First-principles data

Q: What does DFT-r2SCAN give for Sr₂PtZn₃Al₄ in P-4m2, No. 115?
A: The hyperbolic bandwidth is 0.00 eV and the mean interband ε″ (800–2500 nm) is 31.

Q: What does r2SCAN+rVV10 give for CaSn₂Sb₂ in Cmcm, No. 63?
A: The hyperbolic bandwidth is 0.00 eV and the mean interband ε″ (800–2500 nm) is 62.

Q: What does DFT-r2SCAN give for Sc₃Zn₉Al₂ in Immm, No. 71?
A: The hyperbolic bandwidth is 0.00 eV and the mean interband ε″ (800–2500 nm) is 44.

Task: estimate the r2SCAN+rVV10 result for La₄Sb₂TeS in Imma, No. 74.
Answer: hyperbolic bandwidth 0.00 eV and mean interband ε″ (800–2500 nm) 3.3